Calculated properties

La lattice diffusion in face-centred cubic Rh; r2SCAN (remark: this method missed its lab check); energy of La in the substitutional position above its ground-state configuration there 0.00 eV; energy of the La–vacancy pair on the Rh lattice sites above the La ground-state configuration there 0.64 eV